Simulation summary

According to r²SCAN, Ca2Ir in C2/m has a real permittivity ε′ at 633 nm of 1.2 and an absorptive part ε_2 of the complex permittivity for 633 nm light of 13.
At the r²SCAN level, tetragonal Nb₂Ni₉Ga in P4/mmm, #123 shows a bare intraband plasma frequency ħω_p of 2.21 eV, a minimum unscreened ħω_p over polarizations of 1.71 eV, a lowest plasmon energy ħω_pl of 16.16 eV, a solar absorptance α_s (opaque) of 37 %, a fraction of daylight transmitted by a 10-nm-thick film of 12 % and a width of the hyperbolic frequency range of 0.00 eV.
According to r²SCAN, tetragonal YNiAs₂ in P4/nmm, #129 has a V_zz at the Y nucleus of -1.88 ×10²¹ V/m², an asymmetry parameter of the electric field gradient at Y of 0.00, a V_zz at the Ni nucleus of 2.55 ×10²¹ V/m², an asymmetry parameter of the electric field gradient at Ni of 0.00, an unsigned quadrupole coupling constant (QCC) of Ni of 9.99 MHz and a highest-frequency Ni NQR line of 4.99 MHz.
At the r²SCAN level, tetragonal UCuPO in P4/nmm, #129 shows a 3p orbital population per P atom (occupied states) of 3.9, a mean energy of the filled phosphorus 3p states measured from the valence band edge of -3.80 eV, a 2p orbital population per O atom (occupied states) of 4.6 and a mean energy of the filled oxygen 2p states measured from the valence band edge of -5.39 eV.
According to r2SCAN+rVV10, monoclinic LiInP₂Se₆ in C2, #5 has a V_zz at the Li nucleus of -0.025 ×10²¹ V/m², an asymmetry parameter of the electric field gradient at Li of 0.22, an unsigned quadrupole coupling constant (QCC) of Li of 0.024 MHz, a highest-frequency Li NQR line of 0.012 MHz, a V_zz at the In nucleus of -1.43 ×10²¹ V/m² and an asymmetry parameter of the electric field gradient at In of 0.05.
At the r²SCAN level, orthorhombic Cu₅GaSi in Cmcm, #63 shows an interband contribution to ε_2 at 3 eV of 13 and an interband contribution to ε_2 at 5 eV of 6.4.
At the r2SCAN+rVV10 level, orthorhombic Fr₃InSb₂ in Ibam, #72 shows a mean Bader charge on francium atoms of 0.68 e, a mean Bader charge on indium atoms of 0.39 e and a mean Bader charge on antimony atoms of -1.21 e.
At the r2SCAN+rVV10 level, orthorhombic Y₂CoC in Immm, #71 shows a V_zz at the C nucleus of -2.20 ×10²¹ V/m² and an asymmetry parameter of the electric field gradient at C of 0.12.